Within DFT-r2SCAN, the vacancy–vacancy complex (VN–VAl) in wurtzite aluminum nitride (charge state 0) (remark: such values missed their lab check, which had only other elements) is found to have an initial-state Al 2p core-level binding-energy shift relative to the perfect crystal, averaged over 2 atoms 2.7 Å from the defect center of 1.06 eV, an Al 2p binding energy shift relative to defect-free bulk in the initial-state approximation (single atom 2.9 Å from the defect centre) of -0.39 eV, an Al 2p binding energy shift relative to defect-free bulk in the initial-state approximation (single atom 3.0 Å from the defect centre) of 0.72 eV, an initial-state Al 2p core-level binding-energy shift relative to the perfect crystal, averaged over 2 atoms 3.2 Å from the defect center of -0.65 eV, an initial-state Al 2p core-level binding-energy shift relative to the perfect crystal, averaged over 2 atoms 3.6 Å from the defect center of -0.65 eV and an initial-state Al 2p core-level binding-energy shift relative to the perfect crystal, averaged over 2 atoms 3.9 Å from the defect center of -0.76 eV.
Within DFT-r2SCAN, a lead substitutional on aluminum (PbAl) in corundum (alumina) (charge state -1) (remark: such values missed their lab check, which had only other elements) is found to have an initial-state Al 2p BE shift vs. pristine bulk (one atom at 3.0 Å from the defect center, lower-valued of 2 distinct environments there) of -0.60 eV, an average initial-state Al 2p core-level shift (CLS, binding-energy scale) from pristine bulk for 3 atoms in the shell 3.0 Å from the defect center, higher in value of the shell's 2 environments of -0.42 eV and an initial-state Al 2p core-level binding-energy shift relative to the perfect crystal, averaged over 2 atoms 3.1 Å from the defect center of -0.40 eV.